## Y2MgCu16 in R3m
r2SCAN results
plasma energy ħω_p: 4.59 eV
Fermi velocity v_F (rms): 4.78 ×10⁵ m/s
ρλ: 12.0 ×10⁻¹⁶ Ω m²
lowest free-carrier plasma energy: 4.53 eV
max. plasma freq.: 4.70 eV
resistivity scaling figure of merit ρλ for the best axis: 11.9 ×10⁻¹⁶ Ω m²

## Ca2Pt2Zn15 in R-3m
r2SCAN results
plasma energy ħω_p: 4.09 eV
Fermi velocity v_F (rms): 6.38 ×10⁵ m/s
ρλ: 20.2 ×10⁻¹⁶ Ω m²
lowest free-carrier plasma energy: 3.73 eV
max. plasma freq.: 4.73 eV
resistivity scaling figure of merit ρλ for the best axis: 15.9 ×10⁻¹⁶ Ω m²

## Mg4Rh in Pbam
r2SCAN results
plasma energy ħω_p: 5.63 eV
Fermi velocity v_F (rms): 7.80 ×10⁵ m/s
ρλ: 12.8 ×10⁻¹⁶ Ω m²
lowest free-carrier plasma energy: 5.25 eV
max. plasma freq.: 5.86 eV
resistivity scaling figure of merit ρλ for the best axis: 11.8 ×10⁻¹⁶ Ω m²

## Sc5VN6 in C2/m
r2SCAN results
plasma energy ħω_p: 1.87 eV
Fermi velocity v_F (rms): 2.80 ×10⁵ m/s
ρλ: 46.5 ×10⁻¹⁶ Ω m²
lowest free-carrier plasma energy: 1.19 eV
max. plasma freq.: 2.34 eV
resistivity scaling figure of merit ρλ for the best axis: 31.4 ×10⁻¹⁶ Ω m²

## MoSi in P4/nmm
r2SCAN results
plasma energy ħω_p: 3.82 eV
Fermi velocity v_F (rms): 5.23 ×10⁵ m/s
ρλ: 18.3 ×10⁻¹⁶ Ω m²
lowest free-carrier plasma energy: 3.46 eV
max. plasma freq.: 4.00 eV
resistivity scaling figure of merit ρλ for the best axis: 16.9 ×10⁻¹⁶ Ω m²

## Ni2B (dinickel boride) in C2/m
r2SCAN results
plasma energy ħω_p: 4.20 eV
Fermi velocity v_F (rms): 3.69 ×10⁵ m/s
ρλ: 11.1 ×10⁻¹⁶ Ω m²
lowest free-carrier plasma energy: 3.87 eV
max. plasma freq.: 4.52 eV
resistivity scaling figure of merit ρλ for the best axis: 9.91 ×10⁻¹⁶ Ω m²

## VMnAs2 in P-3m1
r2SCAN results
plasma energy ħω_p: 2.39 eV
Fermi velocity v_F (rms): 3.18 ×10⁵ m/s
ρλ: 30.4 ×10⁻¹⁶ Ω m²
lowest free-carrier plasma energy: 2.23 eV
max. plasma freq.: 2.67 eV
resistivity scaling figure of merit ρλ for the best axis: 26.0 ×10⁻¹⁶ Ω m²

## TaNiSi in Pnma
r2SCAN results
plasma energy ħω_p: 2.68 eV
Fermi velocity v_F (rms): 2.62 ×10⁵ m/s
ρλ: 19.0 ×10⁻¹⁶ Ω m²
lowest free-carrier plasma energy: 2.24 eV
max. plasma freq.: 3.18 eV
resistivity scaling figure of merit ρλ for the best axis: 13.1 ×10⁻¹⁶ Ω m²